## Mg4Cd4S7Se (space group P3m1), on the lattice of Mg4Zn4S7Se
GLLB-SC results
orientationally averaged effective hole mass (harmonic average): 0.682 mₑ